{"compound": "HfSiC₂", "space_group": "R3m", "system": "+1% uniaxial strain along [0001]", "method": "r²SCAN", "remark": "doubtful", "direction-averaged hole mass mh (harmonic mean) [m_0]": 1.112}
{"compound": "rocksalt tin monoarsenide", "space_group": "Fm3̄m", "system": "at 3 GPa", "method": "r²SCAN", "remark": "without LO-TO splitting", "highest optical phonon frequency at Γ [cm-1]": 100}
{"compound": "AlSb (aluminium antimonide)", "space_group": "F4̄3m", "system": "+3.6% shear strain between [001] and [110]", "method": "mBJ", "remark": "doubtful", "effective mass of electrons [m_0]": 0.20, "experimental value": "unstrained AlSb (F-43m): electron mass = 0.3 m_e (approximate)"}
{"compound": "Li3Sb", "space_group": "Fm-3m", "system": "+1.6% uniaxial strain along [110], other dimensions held", "method": "PBE", "strain-induced change in total energy [meV per atom]": 1.112, "axial stress under uniaxial loading (tensile positive) [GPa]": 1.252}
{"compound": "Ge₃Si", "space_group": "P4̄m2", "system": "+1.5% biaxial strain in the (001) plane", "method": "vdW-DF-cx", "strain-induced change in total energy [meV per atom]": 3.991, "half-trace of the in-plane stress tensor (compression negative) [GPa]": 1.844}
{"compound": "AlB2-type titanium diboride", "space_group": "P6/mmm", "system": "at 2.5 GPa", "method": "PET-OMAD-S (machine-learned potential)", "elastic constant C44 [GPa]": 246.2, "isotropic Poisson ratio (VRH)": 0.123, "vL (polycrystal) [km s⁻¹]": 11.31, "S-wave velocity of the polycrystalline material [km s⁻¹]": 7.412, "θD from elastic constants [K]": 1195, "experimental value": "TiB2 (P6/mmm) at ambient pressure: Poisson's ratio = 0.11 (298 K), longitudinal speed of sound = 10850 m/s (ceramic, ultrasonic), transverse speed of sound = 7450 m/s (ceramic, ultrasonic), Debye temperature = 807 K (calorimetric, low-temperature heat capacity); TiB2 (hexagonal, P6/mmm) at ambient pressure: C44 = 250 GPa (single crystal, 298 K)"}
{"compound": "MgCuO2", "space_group": "P-4m2", "method": "PBEsol", "remark": "doubtful", "near-Fermi-level density of states (DOS, window half-width ≈ 0.2 eV) [states/eV per atom]": 0.208, "spin polarization near the Fermi level [%]": 41.65}
{"compound": "zinc-blende ZnS", "space_group": "F-43m", "system": "+1.6% biaxial strain in the (001) plane, other dimensions held", "method": "rev-vdW-DF2", "direction-averaged hole mass mh (harmonic mean) [m_0]": 0.345, "strain-induced change in total energy [meV per atom]": 4.632, "half-trace of the in-plane stress tensor (compression negative) [GPa]": 2.364, "experimental value": "unstrained ZnS (zincblende, F-43m): hole mass = 0.59 m_e (300 K)"}